* orthorhombic CoRuH3 (Cmcm), on the lattice of ZrCoH3: PBE average distance from each atom to its closest neighbor 1.778 Å, ⟨dNN⟩ (Ru site, 9-fold coordination) 2.138 Å
* SnCsI2Br perovskite (P4/mmm): PBEsol wavenumber of the lowest-lying optical phonon at the Brillouin zone centre (negative if imaginary) -54.91 cm^-1
* monoclinic In4S3Se3 (P2/m), +1.5% biaxial strain in the (001) plane: r2SCAN+D3(BJ) E(ε) − E(0) 4.558 meV per atom, avg. in-plane stress (+ = tension) 1.962 GPa
* tetragonal Nb2SnPb3O9 (P4/mmm): PBEsol average DOS within approximately ±0.4 eV of the Fermi level 0.289 states/eV per atom
* tetragonal IrTiSi2 (P4/mmm): MACE-MPA-0 (machine-learned potential) (remark: doubtful: it relaxed to a cell whose proportions differ from the given one's by over 8%) formation energy per atom -0.6 eV per atom
* monoclinic PbSi4Ge5 (Cm): PBEsol formation energy per atom 0.1 eV per atom
* hexagonal YAlO3 (P63/mmc): PBE ΔE (vs. Pm-3m phase) -64.19 meV per atom
* monoclinic Zn2CdMg3O6 (Cm): PBE (remark: doubtful) orientationally averaged effective hole mass (harmonic average) 0.988 m₀